Computed values

Calculations on the reaction O-H* + TiCl4 → O-TiCl3* + HCl at a full inhibitor layer of bis(dimethylamino)dimethylsilane (bound by SiMe2(NMe2)2 + H* → SiC4H12N* + C2H7N; 2.0 per nm²), less one molecule per cell, on amorphous TiO2 film surface with an areal OH density of 4.1/nm² (1.46 nm² supercell, gas pressure 10 Pa) with transition-state theory on HSE06-D3(BJ)//r²SCAN+rVV10 (remark: not checked against measurements; one patch of a glass that a learned potential made; with estimated vibrations) yield a Arrhenius activation energy of the reaction from the adsorbed state (250 °C) of 0.54 eV, a log10 of the rate constant of the reaction from the adsorbed state in s⁻¹ (250 °C) of 7.8, a log10 of the reverse rate constant in s⁻¹ (250 °C) of 7.6, a Arrhenius activation energy of desorption of the gaseous product (250 °C) of 0.43 eV, a log10 of the rate constant of desorption of the gaseous product in s⁻¹ (250 °C) of 11.0 and a log10 of the reaction probability per collision (250 °C) of 0.0.
Calculations on the reaction AlH2F* → AlH2* + F* on Al-terminated Al3Ta(110) with harmonic transition-state theory on rev-vdW-DF2 (remark: this method missed its lab check on barriers) yield a log10 of the forward rate constant in s⁻¹ (200 °C) of 6.7, a log10 of the forward rate constant in s⁻¹ (300 °C) of 7.8, a log10 of the forward rate constant in s⁻¹ (400 °C) of 8.6, a log10 of the backward rate constant in s⁻¹ (300 °C, per site at unit coverages) of 12.9 and a log10 of the reaction probability per collision from the gas (300 °C) of 0.0.